Computed values

PbSnS2 (space group Pmc2_1) | r2SCAN+rVV10 | lowest optical phonon frequency 29 1/cm | max. Gamma-point phonon frequency (incl. LO/TO splitting) 297 1/cm
PbCl2-type barium bromide chloride (space group Pnma) | r2SCAN+rVV10 | lowest optical phonon frequency 52 1/cm | frequency of the highest phonon mode 224 1/cm
YIr3GaSi (space group Imma) | r2SCAN meta-GGA | lowest optical phonon frequency -39 1/cm | highest Γ-point phonon frequency without LO–TO splitting 486 1/cm
WOBr3 (space group P-1) | r2SCAN+rVV10 | lowest optical phonon frequency 33 1/cm | max. Gamma-point phonon frequency (incl. LO/TO splitting) 760 1/cm
TaBO4 (space group I41/amd) | r2SCAN+rVV10 | lowest optical phonon frequency 155 1/cm | max. Gamma-point phonon frequency (incl. LO/TO splitting) 1171 1/cm | total hyperbolic bandwidth 452 1/cm | lowest polar phonon frequency 296 1/cm
NaTaN2 (space group R-3m) | r2SCAN+rVV10 | lowest optical phonon frequency -19 1/cm | max. Gamma-point phonon frequency (incl. LO/TO splitting) 683 1/cm
ScTeCl (space group P4_2/mmc) | r2SCAN+rVV10 | lowest optical phonon frequency 53 1/cm | max. Gamma-point phonon frequency (incl. LO/TO splitting) 315 1/cm
Li4SeBr2 (space group R3m) | r2SCAN+D4 | lowest optical phonon frequency 20 1/cm | max. Gamma-point phonon frequency (incl. LO/TO splitting) 423 1/cm | total hyperbolic bandwidth 216 1/cm | lowest polar phonon frequency 65 1/cm
AgSb5S8 (space group P-1) | r2SCAN+rVV10 | lowest optical phonon frequency 19 1/cm | max. Gamma-point phonon frequency (incl. LO/TO splitting) 337 1/cm
Pb(N3)Br (space group Pnma) | r2SCAN+rVV10 | lowest optical phonon frequency 29 1/cm | max. Gamma-point phonon frequency (incl. LO/TO splitting) 2191 1/cm | total hyperbolic bandwidth 218 1/cm | lowest polar phonon frequency 40 1/cm
monoclinic zirconia | r2SCAN+rVV10 | lowest optical phonon frequency 118 1/cm | max. Gamma-point phonon frequency (incl. LO/TO splitting) 815 1/cm
barium bromoiodide (BaIBr) (space group Pnma) | r2SCAN+rVV10 | lowest optical phonon frequency 48 1/cm | frequency of the highest phonon mode 154 1/cm